{"formula": "monoclinic ordered Cd0.25Hg0.25Zn0.5Se0.625S0.375", "sg": "Pm, No. 6", "xc": "hybrid DFT (HSE06)", "remark": "doubtful: it includes the strain energy of another functional's geometry", "energy relative to the composition-weighted average of CdHgZn2S4 and CdHgZn2Se4 in their R3m forms [meV/atom]": 8.364}